## cubic ZrNbRh₆ [Fm-3m]
r2SCAN with the coupling to phonons results
Sommerfeld coefficient γ in r2SCAN: 15.21 mJ/(mol K²)

## c-BAs
HSEsol results
energy of formation: -0.13 eV/atom

## MgNi3B [Pm-3m]
PBEsol results
volume: 11.1 Å³/atom

## tetragonal Sr₉Bi₃N₂ [P4/mmm]
r2SCAN+rVV10 results
shear modulus: 27 GPa
Young's modulus: 66 GPa

## monoclinic Cu₂Te [C2/m]
r2SCAN+rVV10 results
energy of formation: -0.05 eV/atom
experiment: Cu2Te (phase not stated): formation enthalpy -10 kcal/mol (298 K)

## K2Ni3Ge5O14 [P-1]
r2SCAN+U results
density: 4.55 g/cm³
energy above competing phases: 37 meV/atom

## hexagonal Co₂Si₃ [P6₃/mmc]
r2SCAN results
density: 5.36 g/cm³
energy above competing phases: 155 meV/atom
cohesive energy: 4.97 eV/atom
states at Fermi level: 0.37 per eV per atom

## tetragonal NbNi₁₅Al₄ [P4/mmm]
r2SCAN results
remark: the magnetic order is undecided
net moment: 0.13 μB/atom

## orthorhombic CrFeP [Pnma]
r2SCAN results
largest atomic moment: 2.64 μB
magnetisation: 0.00 T
lead of parallel spins over the best other order: -295 meV per magnetic atom

## tetragonal BaAu₁₀Pb [I4₁/amd]
r2SCAN results
density: 15.16 g/cm³
energy above competing phases: 30 meV/atom
cohesive energy: 3.49 eV/atom
states at Fermi level: 0.35 per eV per atom

## Ti₂CS MAX phase
r2SCAN results
resistivity times mean free path: 29.4 10⁻¹⁶ Ω m²
resistivity times mean free path, along the best axis: 26.8 10⁻¹⁶ Ω m²
resistivity times mean free path, along the worst axis: 36.2 10⁻¹⁶ Ω m²
spin polarisation of the current, negative for the minority spin: 0.00 %

## trigonal YIr₂O₆ [P-31m]
r2SCAN results
density: 8.43 g/cm³
energy above competing phases: 70 meV/atom
cohesive energy: 5.59 eV/atom

## orthorhombic Sr₂Ni₅Zn₅ [Pmmm], (012) surface, NSP calculation
r2SCAN results
surface energy: 1.19 J/m2

## rhombohedral Y₃N₂ [R-3m], (0001) surface
r2SCAN results
surface energy: 1.03 J/m2

## orthorhombic Y₃Au₄Zn₂ [Amm2]
r2SCAN results
volume: 20.8 Å³/atom

## Ni3Mo2O8(TeO3) [C2/m]
HSE06, on the structure from r2SCAN+U results
electronic permittivity: 4.36

## tetragonal Ta₂Ge [I4/mcm]
r2SCAN results
volume: 16.7 Å³/atom

## orthorhombic V₂B₃ [Cmcm], spin-orbit: if heavy
r2SCAN results
phonon-limited resistivity at 300 K along the best direction: 10.65 μΩ cm
ratio of the highest to the lowest resistivity by direction: 1.57
phonon-limited resistivity at 77 K by Ziman's formula in r2SCAN, with any correction for spin-orbit coupling: 0.48 μΩ cm
rise of the phonon-limited resistivity with temperature at 300 K in r2SCAN, with any correction for spin-orbit coupling: 0.489 % per K
Drude lifetime of the electrons at 300 K in r2SCAN, with any correction for spin-orbit coupling: 17.8 fs
plasma energy in r2SCAN, with any correction for spin-orbit coupling: 4.60 eV

## trigonal Cd₃TeSe₂ [P3m1], (11-20) surface
r2SCAN+rVV10 results
ionization energy: 5.74 eV

## orthorhombic Sc₃CoGa₅ [Amm2]
r2SCAN results
shear modulus: 64 GPa
Young's modulus: 157 GPa

## trigonal BaMgO₂ [P3₁21]
B3LYP results
volume: 17.4 Å³/atom

## La3Au3Sb4 [I-43d]
r2SCAN+rVV10 results
net moment: 0.00 μB/atom

## kusachiite (Bi₂CuO₄)
r2SCAN+rVV10 results
energy of formation: -1.22 eV/atom

## tetragonal Ta₉VO₂₅ [I-4]
r2SCAN results
density: 7.29 g/cm³
energy above competing phases: -12 meV/atom
cohesive energy: 7.26 eV/atom

## rhombohedral Mg₄CdSe₅ [R3m]
HSE06 results
computed least direct gap: 2.65 eV

## MnNi6Ge [Fm-3m]
r2SCAN results
largest atomic moment: 3.55 μB
magnetisation: 0.84 T
size of the spin polarisation at Fermi level: 23 %
lead of parallel spins over the best other order: 38 meV per magnetic atom

## tetragonal Pd₇InAs₂ [I4/mmm]
r2SCAN with the coupling to phonons results
Sommerfeld coefficient γ in r2SCAN, with any correction for spin-orbit coupling: 13.28 mJ/(mol K²)

## tetragonal CaAgGa₆ [P4/mmm], (112) surface
r2SCAN results
work function: 4.25 eV

## ZnInAsTe [R3m]
perturbation theory (r2SCAN) results
electronic permittivity, as AMSET was given it: 10.2

## tetragonal NbGa₃ [I4/mmm]
linear response in PBEsol results
electron-phonon coupling λ: 0.12

## monoclinic BiS₂ [C2/m]
Boltzmann equation in r2SCAN+rVV10 results
share of the lattice thermal conductivity that is tunnelling between modes at 300 K by the Boltzmann equation in r2SCAN: 11.89 %
ratio of the best direction's lattice thermal conductivity to the worst's at 300 K by the Boltzmann equation in r2SCAN: 3.45
lattice thermal conductivity in its worst direction at 300 K by the Boltzmann equation in r2SCAN: 0.72 W/(m K)
mean width of the phonons, as a share of their frequency, at 300 K by the Boltzmann equation in r2SCAN: 4.28 %
mean lattice thermal conductivity at 300 K by the Boltzmann equation in r2SCAN: 1.63 W/(m K)

## monoclinic AgCd₂AlSe₂S₂ [Cm]
r2SCAN's bands fitted to HSE06's (with spin-orbit coupling) results
band gap of the bands used, in HSE06 with spin-orbit coupling: 1.54 eV